Calculated properties

1. reaction Cu(dmap)2* → Cu(CH3N(CH3)CH2CH(CH2)O)(dmap)* + H* on Al-terminated θ-CuAl2(001) precovered with 15.9 Al per nm², 1.83 nm² cell, dmap: 1-dimethylamino-2-propoxide: RPBE//rev-vdW-DF2 (remark: an adsorbed state may be short-lived; the surface itself rearranges; only an estimate, as no saddle converged) activation barrier relative to the adsorbed reactant 2.56 eV
2. Si(100)-(2×1) passivated with one Cl per dimer atom (two per dimer), etch step (*Ge)2SiCl2 + HCl(g) → (*Ge)SiCl3 + *GeH (HCl breaking the Si-Ge back bond; once the site has reacted with 1 Cl2; Ge in place of three of the site's Si neighbours), surface unit cell of 1.18 nm²: r2SCAN+rVV10 (remark: not checked against measurements; includes the strain of a crowded layer) binding energy of the reactant on the surface before reaction (negative if bound) -0.17 eV, E(product) − E(separated reactants) -0.11 eV, product energy relative to the isolated reactants, at the most favourable site found -0.90 eV
3. antipolar Pbca-HfO2 with 6.25% of the host cations replaced by cerium, epitaxially strained to the (111) plane of the polar phase at +1% biaxial strain, in its own lowest-energy orientation, single Hf30Ce2O64 SQS: PBEsol (remark: not checked against measurements) pseudocubic lattice parameter, shortest axis 5.055 Å, pseudocubic lattice parameter b_pc, with a_pc ≤ b_pc ≤ c_pc 5.088 Å, long-axis lattice parameter of the pseudocubic cell 5.257 Å
4. Ti(C6H6) adsorbed on Si-terminated C54-TiSi2(111): rev-vdW-DF2 d_min(Ti–Si), adsorbate Ti to surface Si 2.60 Å, d_min(Ti_ads-Ti_surf) 2.78 Å, longest Ti-C bond length in the adsorbate 2.41 Å, longest carbon-carbon bond length in the adsorbate 1.42 Å
5. V_O with added S near the a-Al2O3/a-InGaZnO4 interface, within non-crystalline Al2O3, 5.1 Å from interface no. 1: HSE06 (remark: one site in one model) total spin moment in charge state 0 0.00 μB, nearest-neighbor distance of the S atom, to Al, charge state 0 2.161 Å, net atomic charge on the S atom from IAO population analysis, charge state 0 -0.40 e
6. the aqueous reaction H2O + [Si(OH)3(BH3)]⁻ → Si(OH)4 + [BH4]⁻, undissociated molecules at 1 mol/L in pure water, no explicit solvent: ωB97M-V/SMD//B3LYP-D4 (remark: checked against only a few measurements) G(products) − G(reactants) at 25 °C -109.1 kJ mol⁻¹, electronic energy change of the reaction -95.2 kJ mol⁻¹
7. gallium arsenide, complex of the H interstitial and N incorporated on the As sublattice (H_i–N_As), charge +1, C3v symmetry, local vibrational mode: the 2nd highest of 4, a bend or wag of H across its bond to N, 2-fold degenerate: r2SCAN Δω_harm (H→D at the defect) -225.3 cm⁻¹, harmonic frequency ratio r = ω(H)/ω(D) for deuterium substitution of the defect's hydrogen 1.346, harmonic wavenumber shift Δν for ¹⁵N-for-¹⁴N substitution at the defect's nitrogen atom -2.1 cm⁻¹
8. the reaction Ti(cyclo[CCHCHCHCHCH])* → Ti* + cyclo[CCHCHCHCHCH]* on Si-terminated TiSi(210) (axes b < c < a): RPBE//rev-vdW-DF2 activation barrier relative to the adsorbed reactant 2.01 eV
9. N out-diffusion at the Cu(100) surface, from the preferred subsurface site in the top 2.15 Å to the preferred adsorption site, at 1.7 N atoms per nm²: rev-vdW-DF2 + harmonic transition-state theory log₁₀ k (T = 200 °C, k in s⁻¹) 12.2, log₁₀ k (T = 300 °C, k in s⁻¹) 12.3, log₁₀ k (T = 400 °C, k in s⁻¹) 12.5
10. Ru(0001) with 1.0×10¹⁴ F/cm² on its terrace, etch step *RuF + *F → RuF2(g) (the Ru is an adatom, and takes F from the terrace), surface unit cell of 1.01 nm²: r2SCAN+rVV10 (remark: not checked against measurements; a higher saddle may lie on the way; the open-shell product is less sure) overall energy barrier, desorption included (largest energy rise from any state to any later state) 4.26 eV
11. L12 TiPd3 in Pm-3m, r2SCAN structure: LAK ρ₀ × λ, isotropic constant electron mean free path 29.7 ×10⁻¹⁶ Ω m²
12. gas-phase reaction Ta(NtBu)(NEt2)3 → Ta(NtBu)(NEt2)2 + NEt2: PBE0-D3(BJ) (remark: not checked against measurements) bond dissociation enthalpy at 298 K 366.9 kJ mol⁻¹, ΔS_rxn at 298 K and 1 bar 212 J/(mol K)